{"compound": "C6H2Br4", "space_group": "P2_1/c", "method": "rVV10", "volume [Å³/atom]": 17}
{"compound": "InNbO4", "space_group": "P2/c", "method": "HSE06+BSE", "binding energy of the lowest direct exciton [eV]": 0.550, "energy of the lowest bright exciton [eV]": 4.546, "refractive index at 589 nm with excitons": 2.303}
{"compound": "CaSiBr6", "space_group": "R-3", "method": "hybrid DFT (HSE06)", "remark": "doubtful", "electron effective mass [m_e]": 0.62}
{"compound": "V4SeS3Te4", "space_group": "Cm", "method": "rev-vdW-DF2", "density of states within about 0.4 eV of the Fermi level [states/eV per atom]": 0.681, "spin polarisation near the Fermi level [%]": 4.75, "largest spin moment on one atom [μB]": 0.834}